crystal & space group & case & method & result \\
\hline
trigonal Co1 Pd2 Pt1 Si5 & No. 156 & [0001] axis strained uniaxially by +1.5% & PET-MAD-S 1.6 (machine-learned potential) & strain energy Es 1.394 meV atom⁻¹; uniaxial stress σ (positive in tension) 1.626 GPa \\
YScTaNbO8 & P2 & +3% uniaxial strain along [100] & PBEsol & strain energy Es 5.859 meV atom⁻¹; uniaxial stress σ (positive in tension) 5.653 GPa \\
tetragonal Al2 As5 Ga3 & No. 119 & -2% (001) biaxial strain & GFN1-xTB (tight binding) & strain energy Es 4.857 meV atom⁻¹; mean in-plane normal stress in the tension-positive convention -1.746 GPa \\
ZnCdHg4S2Se4 & Cm & +3% biaxial strain in the (100) plane & PBEsol & strain energy Es 10.80 meV atom⁻¹; mean in-plane normal stress in the tension-positive convention 2.251 GPa \\
tetragonal K4 O5 W1 & No. 79 & +2% (110) biaxial strain & PBEsol & strain energy Es 1.107 meV atom⁻¹; mean in-plane normal stress in the tension-positive convention 0.597 GPa \\
orthorhombic C1 Mn2 & No. 58 & [010] axis strained uniaxially by +1.6% & PBEsol & strain energy Es 1.474 meV atom⁻¹; uniaxial stress σ (positive in tension) 3.230 GPa \\
YBO2Se & Cmc21 & +2.4% uniaxial strain along [010], other dimensions held & r2SCAN & strain energy Es 2.138 meV atom⁻¹; uniaxial stress σ (positive in tension) 1.698 GPa \\
TaNbI6Br2 & C2 & +1.5% uniaxial strain along [010] & rVV10 & strain energy Es 1.451 meV atom⁻¹; uniaxial stress σ (positive in tension) 0.883 GPa \\
orthorhombic As3 Ga1 In5 Sb3 & No. 25 & ε_biax = +1.5% in the (100) plane, all other strains zero & PBEsol & strain energy Es 4.818 meV atom⁻¹; mean in-plane normal stress in the tension-positive convention 1.670 GPa \\
Hg3ZnS2Se2 & Cmm2 & -3% uniaxial strain along [100], other dimensions held & mBEEF & strain energy Es 8.672 meV atom⁻¹; uniaxial stress σ (positive in tension) -2.932 GPa \\
tetragonal Co3 Cu3 Fe2 & No. 115 & [110] axis strained uniaxially by +2% & PET-OMat-S (machine-learned potential) & strain energy Es 2.313 meV atom⁻¹; uniaxial stress σ (positive in tension) 3.133 GPa \\
orthorhombic Au3 In1 & No. 59 & +2.25% [010]/[100] shear strain & PET-MAD-S 1.6 (machine-learned potential) & strain energy Es 0.699 meV atom⁻¹; shearing stress (τ) 0.516 GPa \\